Simulation summary

* Co₂PrAs₂ (I4/mmm, No. 139), compare: mixture: LDA (remark: 4f levels left out) LDA-calculated energy gap 0.00 eV